Computed values

## PtPd3Al3Si [R3], Ni substituting for Pt, 1 in 4
rMS-RPBEl results
remark: doubtful: it includes the strain energy of another functional's geometry
energy of substitution: 0.91 eV

## Rb-Hg compound Rb5Hg19 [I4/m, No. 87], Au replacing Hg (4-fold site), 1 in every 19 substituted
DFT-PBEsol results
energy of substitution: 0.17 eV

## strontium tin oxide Sr2SnO4 [P42/ncm, No. 138], Ge replacing Sn, 1 in every 4 substituted
DFT-PBEsol results
energy of substitution: -0.14 eV

## cubic Laves phase Co2Nb, Cd replacing Nb, 1 in every 8 substituted
PET-OMat-S (machine-learned potential) results
energy of substitution: 0.93 eV

## Na2TiGeO5 [P4/nmm], Sb substituting for Ge, 1 in 4
SevenNet-l3i5 (machine-learned potential) results
energy of substitution: 2.16 eV

## Ca-Pd-Ga compound CaPd4Ga6 [P-6m2, No. 187], Au replacing Pd (9-fold site), 1 in every 12 substituted
r2SCAN-L results
remark: doubtful: it includes the strain energy of another functional's geometry
energy of substitution: 0.73 eV

## O3S [P21/c, No. 14], P replacing O (site 2 of 3), 1 in every 24 substituted
DFT (LDA) results
remark: doubtful: it includes the strain energy of another functional's geometry
energy of substitution: 5.44 eV

## pyrite-type N2Pd, Cr replacing Pd, 1 in every 16 substituted
DFT-r2SCAN results
remark: doubtful
energy of substitution: -1.26 eV

## BiSbSc2 [Pbcm, No. 57], Ge replacing Bi, 1 in every 8 substituted
r2SCAN+SOC results
remark: doubtful: it includes the strain energy of another functional's geometry
energy of substitution: 0.49 eV

## AsBe2P3Si2 [C2, No. 5], Sb replacing As, 1 in every 6 substituted
AM05 results
remark: doubtful: it includes the strain energy of another functional's geometry
energy of substitution: 1.01 eV

## Sc-Pd compound ScPd [Pm-3m, No. 221], In replacing Pd, 1 in every 16 substituted
rMS-RPBEl results
remark: doubtful: it includes the strain energy of another functional's geometry
energy of substitution: 1.09 eV

## Ta2Ni9Al [P4/mmm], Mo substituting for Ta, 1 in 8
DFT-PBEsol results
energy of substitution: 1.44 eV